DFT results

hexagonal Hf4SiC3 (P63/mmc) was studied in DFT-LDA (remark: doubtful: it includes the strain energy of another functional's geometry), where its formation energy equals -0.96 eV per atom. Within r2SCAN meta-GGA, LaCoPtSi2 (P4/nmm) (spins ferromagnetic) is found to have a formation energy of -0.91 eV per atom. tetragonal ScNiNS (P4/mmm) was studied in DFT-LDA, where its formation energy equals -1.06 eV per atom. tetragonal SnSi3C2Ge2 (P-4m2) was studied in PET-MAD-S 1.6 (machine-learned potential), where its formation energy equals 0.14 eV per atom.